Simulation summary

RPBE//r²SCAN+rVV10 predicts that the etch step (*O)2(*SiCl)SiCl + HCl(g) → (*O)2SiCl2 + *SiHCl (HCl breaking the Si-Si dimer bond; O inserted in two of its back bonds) on (2×1) Si(100) with Cl on every dimer atom, one each (1.18 nm² cell) (remark: not checked against measurements) has an adsorption energy of the reactant in the initial state, negative when bound of 0.04 eV and a reaction energy ΔE_r from the isolated reactants to the product of 0.31 eV.
r²SCAN+rVV10 predicts that the reaction O-SiMe2(NMe2)* + H → O-SiMe2* + HNMe2 (ligand's removal by a hydrogen atom; following O-H* + SiMe2(NMe2)2 → O-SiMe2(NMe2)* + HNMe2; the grafted Si is bonded to one O of the surface) on α-cristobalite SiO₂(101) with 4.9 single Si-OH groups per nm² (1.63 nm² cell) (remark: not checked against measurements) has a ΔE_ads before reaction (negative if bound) of -0.10 eV and an energy change on going from the separated reactants to the separated products of 0.36 eV.